gaseous Fe(acac), name: (acetylacetonato)iron by ωB97X-D3(BJ) (remark: a ground state's spin is unsure) -> Hirshfeld charge on the Fe atom 0.19 e, Hirshfeld charge on the acetylacetonato ligand -0.19 e, Hirshfeld spin population on the Fe atom 4.74, Hirshfeld spin population on the acetylacetonato ligand 0.26
In-doped m-HfO2 (P21/c), 12.5 cat% In, with 3.12% compensating O vacancies, stress-free, Hf28In4O62 SQS supercell, one configuration by r²SCAN+rVV10 -> density 9.669 g/cm³, effective polar phonon frequency 340 cm-1
O-terminated TiN(111) with 1 ML O on the sites of the next N layer and H on 1/3 of the O atoms, reaction SiMe2(NMe2)2 → SiC6H18N2(H)* (in which the surface's O-H bond parts, with what it took from the surface in brackets; SiMe2(NMe2)2 = bis(dimethylamino)dimethylsilane), supercell area of 0.93 nm² by r²SCAN+rVV10 (remark: not checked against measurements) -> reaction energy (from the separated reactants to the adsorbed products) -1.24 eV
Ti(C2H5)Cl3 adsorbate on γ-phase TiAl(110) with Al termination by RPBE//rev-vdW-DF2 (remark: the same calculation in rev-vdW-DF2 missed its lab check) -> formation energy (against Ti(s), CH4(g), HCl(g) and H2(g)) -2.93 eV